Within HSE06@PBE, SnBa$_3$S$_5$ (I4/mcm, No. 140) (+3% (001) biaxial strain, out-of-plane dimension fixed) is found to have a calculated minimum vertical band gap of 2.716 eV. wurtzite zinc(II) sulfide (P6$_3$mc, No. 186) (under biaxial strain of +1% in the (0001) plane) was studied in PET-OMat-S (machine-learned potential), where its E$_{strained}$ − E$_{unstrained}$ equals 1.896 meV atom⁻¹ and its average in-plane stress (σ$_{xx}$ + σ$_{yy}$)/2 (tensile > 0) equals 1.471 GPa.